DFT results

Q: What does DFT-HSE06 give for a substitutional chromium impurity at the aluminum site (Cr_Al) in 2H-aluminum nitride (charge -1, spin 2, about C3v symmetry, nucleus: Cr with 4 N at 2.03 to 2.07 Å, part of the defect and with the most spin) (remark: transition-metal guests' couplings missed their lab check; the orbital term is left out, and may be large)?
A: The smallest-magnitude principal value of the ⁵³Cr hyperfine tensor is 15.4 MHz, the intermediate-magnitude principal value of the ⁵³Cr hyperfine tensor is 15.4 MHz, the largest-magnitude principal HFCC Aii(⁵³Cr) is 35.1 MHz and the core-polarization contribution to the ⁵³Cr isotropic hyperfine constant is 48.4 MHz.

Task: estimate the DFT-HSE06 result for a substitutional chromium impurity at the zirconium site (Cr_Zr) in monoclinic zirconia (charge -2, spin 2, about C1 symmetry, nucleus: Cr with 4 O at 1.98 to 2.12 Å, part of the defect and with the most spin) (remark: transition-metal guests' couplings missed their lab check; the orbital term is left out, and may be large).
Answer: smallest-magnitude principal value of the ⁵³Cr hyperfine tensor 5.53 MHz, intermediate-magnitude principal value of the ⁵³Cr hyperfine tensor 19.3 MHz, largest-magnitude principal HFCC Aii(⁵³Cr) 22.8 MHz and core-polarization contribution to the ⁵³Cr isotropic hyperfine constant 51.8 MHz

Q: What does DFT-HSE06 give for a substitutional chromium impurity at the boron site (Cr_B) in boron nitride (BN) (#216) (charge 0, spin 3/2, about C2v symmetry, nucleus: Cr with 4 N at 1.81 to 1.82 Å, part of the defect and with the most spin) (remark: transition-metal guests' couplings missed their lab check; the orbital term is left out, and may be large)?
A: The smallest-magnitude principal value of the ⁵³Cr hyperfine tensor is 7.07 MHz, the intermediate-magnitude principal value of the ⁵³Cr hyperfine tensor is 14.7 MHz, the largest-magnitude principal HFCC Aii(⁵³Cr) is 26.7 MHz and the core-polarization contribution to the ⁵³Cr isotropic hyperfine constant is 47.0 MHz.